We ran r2SCAN meta-GGA on scandium trialuminide in Pm-3m, No. 221 (L1_2 structure, at 4 GPa hydrostatic pressure, shear on (111) along [11-2], other stresses relaxed, stress and strain measured from the pressurized state) and found that its minimum phonon frequency over q-points commensurate with a small supercell at a shear strain of 17.5% (excluding acoustic modes at Γ, imaginary given as negative) is 1.52 THz.
When the recoil ejection of TiO from the surface of initially bare TiN(100), then modified (N replaced by 2 O: 5.6 per nm²) (kick along the outward normal to the group TiO as a whole with ligands that it shared with its neighbours, which has 1 Ti-N, 3 Ti-O and 1 O-Ti bonds to the surface and whose Ti is outermost, 0.71 nm² cell at 0 K) is calculated with PBEsol on r²SCAN geometries (remark: not checked against measurements), the unrelaxed binding energy of TiO (cost of removal as a neutral unit, all atoms fixed) is 13.03 eV.
When extra In atom at an interstitial site near the amorphous Al2O3/amorphous InGaZn4O7 interface (4.6 Å into the amorphous Al2O3 from interface 1, bonded to 5 O at charge +3, bonded to 1 Al + 3 O at charge +1) is calculated with HISS (remark: one site in one model; includes a wider rearrangement of the stack; not converged with the cell's size; the same calculation in HSE06 missed its lab check), the Hubbard U of the defect level, U_eff, with q = +2 as the middle charge state is -1.63 eV.
We ran rev-vdW-DF2//r²SCAN+rVV10 on the reaction O(surface) + F2(g) → 2 F(surface) + 1/2 O2(g) on F-substituted m-WO3(001), initially bare, with 5.5 O per nm² removed and 2 F added for each (1.08 nm² slab cell) (remark: not checked against measurements; a rebuilt layer, which a real surface needn't reach) and found that its cumulative average reaction energy up to this coverage, starting from zero is -3.56 eV.
We ran r2SCAN meta-GGA on an O atom (bonded to 3 In and 1 Ga; 2.61 Å from the defect) at an O vacancy holding one H (charge -1; as H on metal; the missing O was bonded to 2 In and 1 Ga; nearest metals In at 2.0 Å, In at 2.1 Å, Ga at 2.1 Å, Zn at 2.7 Å and Zn at 3.2 Å) in amorphous mixed oxide of indium, gallium and zinc in the atomic proportions 2:1:1 (remark: not checked against measurements; a learned potential made the glass; it may ionize in a larger cell; metals trap two of the electrons, and in HSE06 such forms are almost never as stable as charge +1; without the cell's charged background, about 0.2 eV higher per unit of positive charge; with the core hole its sign may differ) and found that its initial-state O 1s core-level shift (CLS) from the mean O binding energy in the defect-free film is -0.26 eV and its initial-state ΔBE(O 1s) vs. the same atom without the defect is 0.03 eV.
We ran r²SCAN on HSE06 geometries on a zirconium–nitrogen defect pair (Zr_Al–N_O) in sapphire (alumina) (charge -1, spin 1/2, about C1 symmetry, nucleus: O with 3 Al at 1.81 to 2.04 Å and 1 Zr at 2.22 Å, 2.22 Å from the atom with the most spin) (remark: the sign means little, as η is near 1) and found that its ¹⁷O quadrupole coupling constant is 2.42 MHz.
When an Al atom (bonded to 3 N, and to O of the surface) of intact adsorbed Al(NMe2)3 on OH/H-terminated Si(100)-(2×1) (one of each per dimer, all OH on the same side of the dimer row) (surface coverage 0.85 nm⁻²) is calculated with r²SCAN ΔSCF on r²SCAN+rVV10 geometries (remark: its lab check passed, but had no case like this; the surface is metastable, as it has a lower form; its calibration, in a metal, may not carry over; at best metastable, as a reacted form is lower), the Al 2p3/2 binding energy (referenced to the vacuum level of the adsorbate-free surface, calibrated to one measured line) is 77.48 eV.
When a freestanding [100]-oriented nanowire, 2.05 nm in diameter, of tantalum phosphide in I4_1md, No. 109 (70-atom Ta35P35 repeat unit) is calculated with PBEsol on rescaled r²SCAN geometries (remark: not checked against measurements; partly reconstructed from the ideal cut), the E − E_bulk per atom at 0 K is 0.524 eV atom⁻¹ and the excess energy per unit nominal surface area at 0 K is 2.77 J m⁻².
We ran r²SCAN molecular dynamics on the recoil ejection of HfCl from the surface of amorphous HfO2 with 6.7 OH per nm², then modified (added HCl: 0.8 per nm²) (HfCl recoiling as a unit along the outward normal, bound to the surface by 6 Hf–O bonds, its Hf initially 3.26 Å below the uppermost atom, 1.19 nm² supercell at 0 K) (remark: not checked against measurements; may be off, as the trajectory didn't conserve energy well; it passes close to another atom; a weaker kick sends it skimming sideways, and might free it in the end; a learned potential made the glass; the threshold for a recoil of one of its atoms alone could be quite different) and found that its threshold recoil energy at which the Hf leaves as HfClO(OH) is 19.9 eV.
When the reaction O-Ti(C5H5)(NMe2)2* + NH3 → O-Ti(C5H5)(NH2)(NMe2)* + HNMe2 (co-reactant's ligand exchange; following O-H* + TiCp(NMe2)3 → O-Ti(C5H5)(NMe2)2* + HNMe2; the grafted Ti is bonded to one O of the surface) on α-cristobalite SiO2(101) with 4.9 single silanols per nm² (1.63 nm² cell) is calculated with HSE06-D3(BJ)//r²SCAN+rVV10 with a ωB97M-V cluster correction (remark: not checked against measurements), the E_ads before reaction (negative = bound) is -0.74 eV, the reaction energy after byproduct desorption, relative to the separated reactants is 0.15 eV, the reaction energy ΔEr before product desorption, referenced to the separated reactants is -0.11 eV and the desorption energy of the gas-phase product is 0.26 eV.
When a Zn atom (bonded to 4 O; 3.23 Å from the defect) at an O vacancy with one H 2.4 Å away (charge -1; as H on metal; the missing O was bonded to 1 Ga and 2 Zn; the metals nearest to the vacant site are Ga at 1.4 Å, Zn at 1.6 Å, Zn at 1.7 Å, Ga at 3.3 Å and Ga at 3.4 Å) in amorphous Ga-Zn oxide (Ga:Zn = 1:1) is calculated with HSE06 on r²SCAN geometries (remark: such values missed their lab check; a learned potential made the glass; metals trap two of the electrons), the QCC C_Q for Zn-67 is 19.1 MHz.
When the reaction Ir(CH2CHCHCH2)Cp(g) + 4/3 O3(g) → Ir(s) + CpH(g) + 5/6 CH2CHCHCH2(g) + 2/3 CO2(g) + 4/3 O2(g) is calculated with r²SCAN+rVV10//rev-vdW-DF2 (remark: this method missed its lab check, putting depositions too far uphill), the reaction energy from total electronic energies is -5.60 eV, the ΔG_rxn (200 °C, each gas at 1 bar) is -6.82 eV, the ΔG_rxn (300 °C, each gas at 1 bar) is -7.07 eV and the ΔG_rxn (400 °C, each gas at 1 bar) is -7.32 eV.